Simulation summary

Q: What does harmonic transition-state theory on r2SCAN+rVV10//rev-vdW-DF2 give for hydrogen loss from adsorbed SiHI3 (SiHI3* → SiI3* + H*) on the Ni/Si-terminated NiSi(010) slab with bulk axes b < a < c (remark: the same calculation in rev-vdW-DF2 missed its lab check on barriers; an adsorbate has partly split; no saddle was found on the path; a reactant or product has no intact minimum)?
A: The 300 °C reverse rate constant per site at unit coverages, log10(k/s⁻¹) is 9.7.